formula; case; theory; remark; result
HfO₂ (amorphous); reaction Hf-O + HF → Hf-F + H-O of one molecule with one Hf-O bond, in the product formed at one 2.08 Å bond chosen for its low-lying saddle point, between the attacked Hf (bonded to 6 O) and the leaving O (bonded to 3 Hf, at 106° and 147° to the bond); r²SCAN+rVV10; "a learned potential made the glass; other bonds change too; the molecule falls apart with no barrier; the attacked bond doesn't fully break"; "r(Hf_attacked–O_leaving) 2.24 angstrom; r(Hf_attacked–F_molecule) 2.04 angstrom; distance between the attacking molecule's fluorine and the transferring hydrogen 3.75 angstrom; interatomic distance between the departing O and the migrating H 0.99 angstrom"
HfAl₂O₅ (amorphous); reaction Hf-O + H2O → Hf-OH + H-O of one molecule with one Hf-O bond, at one 2.07 Å bond picked for a low transition state, with the attacked Hf bonded to 7 O, and the leaving O to 2 Al and 1 Hf at angles of 103° and 104° to the bond, with the molecule beside it, before it reacts; r²SCAN+rVV10; "a learned potential made the glass; other bonds change too"; "r(Hf_attacked–O_leaving) 1.89 angstrom; r(Hf_attacked–O_molecule) 2.14 angstrom; distance between the attacking molecule's oxygen and the transferring hydrogen 1.00 angstrom; interatomic distance between the departing O and the migrating H 2.45 angstrom"
Hf₂Si₂O₅N₂ (amorphous); reaction Hf-O + HF → Hf-F + H-O of one molecule with one Hf-O bond, at one 1.89 Å bond picked as typical, with the attacked Hf bonded to 3 O and 2 N, and the leaving O to 1 Si and 1 Hf at an angle of 157° to the bond, with the molecule beside it, before it reacts; r²SCAN+rVV10; a learned potential made the glass; "r(Hf_attacked–O_leaving) 1.89 angstrom; r(Hf_attacked–F_molecule) 4.19 angstrom; distance between the attacking molecule's fluorine and the transferring hydrogen 1.00 angstrom; interatomic distance between the departing O and the migrating H 3.54 angstrom"
HfSiO₄ (amorphous); reaction Hf-O + HCl → Hf-Cl + H-O of one molecule with one Hf-O bond, at one 2.11 Å bond picked as typical, with the attacked Hf bonded to 6 O, and the leaving O to 1 Si and 2 Hf at angles of 92° and 135° to the bond, in the product; r²SCAN+rVV10; "a learned potential made the glass; other bonds change too; the attacked bond doesn't fully break"; "r(Hf_attacked–O_leaving) 2.39 angstrom; r(Hf_attacked–Cl_molecule) 2.60 angstrom; distance between the attacking molecule's chlorine and the transferring hydrogen 1.85 angstrom; interatomic distance between the departing O and the migrating H 1.00 angstrom"